TiAl (101)/Ti-terminated Ti3SiC2 (0001) (312 MAX type) / r²SCAN+rVV10 (remark: this method failed its lab check) / work of separation 4.04 J/m² / work of adhesion (at most twice the metal's surface energy) 4.04 J/m² / contact angle 14 degrees
P4/nmm ZrSiS(001) on R-3m NaInS2(10-14) / r²SCAN+rVV10 with HSE06 band edges (remark: this method failed a lab check: a barrier's change between two metals on one substrate) / electron barrier 1.52 eV / hole barrier 1.29 eV
InGaP2 (100) [zincblende (110)]/ZnSiAs2 (110) interface / r²SCAN+rVV10 (remark: not checked against measurements) / valence offset (film less substrate) -0.22 eV / conduction offset (film less substrate) -0.16 eV
MoSe2/GeSe bilayer / r²SCAN+rVV10 / binding energy 20.25 meV/Å² / spacing 3.341 Å / interface dipole 0.018 eV
a-Ta0.7Er0.3O2.2 in contact with 4H-SiC / dielectric-dependent PBE0 (remark: a learned potential made the glass; 4f levels left out) / theoretical insulator gap 5.594 eV
MgF2 (110)/cubic TaN (100) / r²SCAN+rVV10 (remark: an idealized interface; this method failed its lab check) / inverse interface capacitance with relaxed ions -4.2 m²/F / added equivalent oxide thickness with relaxed ions -1.5 Å
ThOS (001)/InGaSb2 (001) [zincblende (100)] / r²SCAN+rVV10 / work of separation 0.37 J/m² / shortest distance across 2.80 Å / interface dipole 0.50 eV
LiZn (100)/CaNb2O4 (100) / r²SCAN+rVV10 (remark: this method failed a lab check: work of separation) / work of separation 1.20 J/m²
amorphous Hf0.8Mg0.2O1.1N0.47 on Si / r²SCAN with hybrid band edges (remark: a learned potential made the glass; this method failed its lab check) / electron barrier 1.216 eV / hole barrier 2.153 eV
Fd-3m MgCu2(100) on I4/mmm Ca4As2O(001) / r²SCAN+rVV10 with HSE06 band edges (remark: this method failed a lab check: a barrier's change between two metals on one substrate) / electron barrier 0.60 eV / hole barrier 1.26 eV
a-Al0.8P0.2O1.7 in contact with Si / dielectric-dependent PBE0 (remark: a learned potential made the glass; this method failed its lab check) / theoretical insulator gap 8.116 eV
a-SiO2/largely crystalline HfO2 stack with a dipole layer of 50% Ta/50% V oxide / r²SCAN with HSE06's opening (remark: a learned potential made the glass) / theoretical slab gap 3.276 eV
TbAs (100)/Sr3V2O8 (0001) / r²SCAN+rVV10 (remark: this method failed a lab check: work of separation) / work of separation 0.66 J/m²
B4C (010)/LuNbO4 (010) / r²SCAN+rVV10 / work of separation 1.70 J/m² / shortest distance across 1.41 Å / interface dipole 0.27 eV
bilayer TiCl3 (group 151) / r²SCAN+rVV10 (remark: this method failed a lab check: normal stiffness) / normal stiffness 46.6 GPa/nm
I41/amd YSi2(103) on F-43m BP(110) / r²SCAN+rVV10 / shortest distance across 1.97 Å / interface dipole -1.23 eV